Simulation summary

TlSbO$_3$ [P$\bar{3}$1c, trigonal] was studied in r2SCAN+rVV10, where its magnetic moment equals 0.0 μB per atom.